YTlSe2 (R-3m)
functional: LDA
calculated minimum direct energy gap: 1.619 eV

monoclinic NbMoCo (Cm, no. 8)
functional: HSE06
calculated band gap Eg: 0.00 eV

orthorhombic CsPbI₃ (Cmcm, no. 63)
functional: HSE06
calculated minimum direct energy gap: 3.140 eV

orthorhombic WNi (Pmma, no. 51)
functional: RPA@r²SCAN
remark: doubtful: it includes the strain energy of another functional's geometry
ΔEf: 0.10 eV per atom

orthorhombic Ga₄PAs₃ (Amm2, no. 38)
functional: rSCAN
directional harmonic mean hole mass ⟨1/mh*⟩⁻¹: 0.143 m_0

trigonal Nb₂ZrSeTe₅ (P3m1, no. 156), +1.2% biaxial strain in the (0001) plane
functional: MGGAC
density of states N(E) averaged over approximately EF ± 0.2 eV: 0.636 states/eV per atom

In2PAs (P-3m1), P-3m1 order with 12% unlike pairs
functional: PBEsol
volume per atom: 21.8 A^3/atom

tetragonal Sc₂FeAl₄Sn₂ (I4/mmm, no. 139)
functional: MACE-MPA-0 (machine-learned potential)
bulk modulus B0: 86 GPa

monoclinic Ca₂Au₂Ga₃Al (Cm, no. 8)
functional: SevenNet-0 (machine-learned potential)
lowest optical-branch frequency at the BZ center (negative for an imaginary mode): 46.75 cm^-1

trigonal Nb₄W₂Mo₃ (P3̄m1, no. 164)
functional: r2SCAN
volume per atom: 16.7 A^3/atom

AgGeSeF (P4/nmm)
functional: PET-MAD-S 1.6 (machine-learned potential)
volume per atom: 17.6 A^3/atom

zinc-blende BN
functional: HSE06@PBE
calculated band gap Eg: 5.86 eV
observed: band gap = 6.4 eV (zincblende, 300 K)

tetragonal SrMgAuSi₂ (I4̄m2, no. 119)
functional: PBEsol
lowest optical-branch frequency at the BZ center (negative for an imaginary mode): 86.62 cm^-1

tetragonal U₂W (I4/mmm, no. 139)
functional: WC
calculated band gap Eg: 0.00 eV

orthorhombic Ba₃SiSe (Imma, no. 74)
functional: PBEsol
ΔEf: -0.88 eV per atom

MgI₂, nanosheet
functional: LDA
E_vac − E_CBM: 2.95 eV